Computed values

RPBE+D3 run on AlB3As4 [P-43m], under biaxial strain of -4.5% in the (001) plane finished: direction-averaged hole mass mh (harmonic mean) = 0.236 m_e, E(ε) − E(0) = 48.32 meV/atom, average in-plane stress (tensile positive) = -11.26 GPa